Simulation summary

formula & space group & case & functional & result \\
\hline
trigonal Nb2W2MoC5 (niobium tungsten molybdenum carbide) & P3m1 & W_Mo (q = 0) defect, 40-atom simulation cell & DFT-r2SCAN & DOS near E_F (about ±0.4 eV) 0.406 states/eV per atom \\
Ag2HgGeTe4 & I-4 & Tl substituting for Hg, 1 in 4 & DFT-r2SCAN & substitution energy 0.4 eV \\